Simulation summary

According to DFT (r2SCAN), AgAuCuVTe4 in P222 has a hole effective mass (harmonic mean over directions) of 0.427 m0, a highest phonon frequency at q = 0 for the cell used in the calculation of 270.5 cm⁻¹ and an E_mix (ref. Ag2CuVTe4 and Au2CuVTe4, both P-42m) of -0.111 meV atom⁻¹.
According to DFT (PBEsol), indium titanate (In2TiO5) in Cmcm has a hole effective mass (harmonic mean over directions) of 1.475 m0, a polycrystalline shear modulus in the Voigt-Reuss-Hill approximation of 51.20 GPa, an E_VRH of 139.0 GPa, a polycrystalline Poisson's ratio ν (Hill average) of 0.357 and a longitudinal sound speed in the polycrystalline material of 6.437 km/s.
At the r²SCAN+D4 level, BiAuS2 in R-3m shows a hole effective mass (harmonic mean over directions) of 0.584 m0.
According to DFT (r2SCAN), Hg3SbI3 in Pm has a hole effective mass (harmonic mean over directions) of 0.103 m0.
According to DFT (r2SCAN), AlGa2In3Sb6 in Pmm2 has a hole effective mass (harmonic mean over directions) of 0.062 m0.
According to r²SCAN+D3(BJ)-ATM, ordered Sr2PCl0.5Br0.5 in P2/m has a hole effective mass (harmonic mean over directions) of 0.956 m0.
At the DFT (PBEsol) level, InSc6N7 in R-3 shows a hole effective mass (harmonic mean over directions) of 0.441 m0, a polycrystalline shear modulus in the Voigt-Reuss-Hill approximation of 148.4 GPa, an E_VRH of 359.5 GPa, an elastic constant C11 of 412.1 GPa and an elastic constant C12 of 109.9 GPa.
At the rMS-RPBEl level, ordered Cd0.75Mg0.25S0.5Te0.5 in R3m shows a hole effective mass (harmonic mean over directions) of 0.290 m0.
At the DFT (PBEsol) level, HfAg2BaSeS3 in P1 shows a hole effective mass (harmonic mean over directions) of 0.343 m0, a polycrystalline shear modulus in the Voigt-Reuss-Hill approximation of 11.52 GPa, an E_VRH of 31.40 GPa, a highest phonon frequency at q = 0 for the cell used in the calculation of 351.8 cm⁻¹, an E_mix (ref. BaAg2HfSe4 and BaAg2HfS4, both I222) of 1.903 meV atom⁻¹ and a polycrystalline Poisson's ratio ν (Hill average) of 0.363.
According to optB88-vdW, Hf3SeS5 in R3 has a hole effective mass (harmonic mean over directions) of 0.695 m0, a polycrystalline shear modulus in the Voigt-Reuss-Hill approximation of 27.72 GPa, an E_VRH of 68.01 GPa, an elastic constant C11 of 147.7 GPa and an elastic constant C12 of 28.37 GPa.
At the TASK level, ordered RbSrAs0.5Sb0.5 in P4mm shows a hole effective mass (harmonic mean over directions) of 1.430 m0.
At the optB88-vdW level, CdRb4P2 in R-3m shows a hole effective mass (harmonic mean over directions) of 1.860 m0.
According to DFT (r2SCAN), Ga12RuFe3 in Amm2 has a hole effective mass (harmonic mean over directions) of 0.763 m0, a highest phonon frequency at q = 0 for the cell used in the calculation of 348.7 cm⁻¹ and an E_mix (ref. FeGa3 and RuGa3, both P42/mnm) of 4.195 meV atom⁻¹.
According to r²SCAN+SOC, Cd6S4TeSe in Cm has a hole effective mass (harmonic mean over directions) of 0.365 m0.
According to DFT (r2SCAN), Ni3PtO6 in R3 has a hole effective mass (harmonic mean over directions) of 1.904 m0 and a maximum site-projected spin moment of 1.605 Bohr magnetons.
According to DFT (r2SCAN), Li3Ag3In2Al4Se12 in I-4 (remark: doubtful) has a hole effective mass (harmonic mean over directions) of 1.480 m0.
According to DFT (PBEsol), La3NOSeS in Cm has a hole effective mass (harmonic mean over directions) of 1.453 m0, a highest phonon frequency at q = 0 for the cell used in the calculation of 531.6 cm⁻¹ and an E_mix (ref. La3NOS2 and La3NOSe2, both C2/m) of 5.667 meV atom⁻¹.
At the DFT (PBEsol) level, AuK3Rb2O2Te in Pmm2 (remark: doubtful) shows a hole effective mass (harmonic mean over directions) of 1.935 m0.
According to DFT (r2SCAN), ordered Mg0.5Hg0.5S in Cm (remark: doubtful) has a hole effective mass (harmonic mean over directions) of 1.154 m0.
At the vdW-DF2 level, SrSn2N2 in R-3m shows a hole effective mass (harmonic mean over directions) of 0.308 m0, a polycrystalline shear modulus in the Voigt-Reuss-Hill approximation of 14.41 GPa, an E_VRH of 37.31 GPa, an elastic constant C11 of 101.1 GPa and an elastic constant C12 of 42.43 GPa.
According to HLE17, PbGeSnSSe2 in Amm2 has a hole effective mass (harmonic mean over directions) of 0.200 m0.
At the DFT-LDA level, ordered Mg0.2Zn0.8S in R3m shows a hole effective mass (harmonic mean over directions) of 0.429 m0.
According to DFT (r2SCAN), KNa2P in R3m (remark: doubtful) has a hole effective mass (harmonic mean over directions) of 0.794 m0.
According to OFR2, GaBP2 in R3m has a hole effective mass (harmonic mean over directions) of 0.266 m0.